First-principles data

## Y6BiSb2Se3 (C2/m, #12)
r2SCAN+rVV10 results
bulk modulus: 73 GPa

## ZnBe3O4 (I-42m, #121)
r²SCAN results
bulk modulus: 202 GPa

## SrLaO2I (Cmcm, #63)
r2SCAN+rVV10 results
bulk modulus: 40 GPa

## Cu2HgO4 (I41/amd, #141)
r²SCAN results
bulk modulus: 66 GPa

## NbMoPt6 (Pmm2, #25)
r²SCAN results
bulk modulus: 280 GPa

## Sc2Cu2Zn (P4/mbm, #127)
r²SCAN results
bulk modulus: 93 GPa

## La4PtPSe2 (P2/m)
r2SCAN+rVV10 results
bulk modulus: 71 GPa

## Cs2Cu2ZrTe4 (C222, #21)
r2SCAN+rVV10 results
bulk modulus: 27 GPa

## LiAgSO4 (I-4)
r²SCAN results
bulk modulus: 49 GPa

## RaSr3F8 (Pm-3m, #221)
r²SCAN results
bulk modulus: 68 GPa

## Ba2Au5Zn5 (Amm2, #38)
r²SCAN results
bulk modulus: 70 GPa

## BaSrMgTaO6 (F-43m)
r²SCAN results
bulk modulus: 132 GPa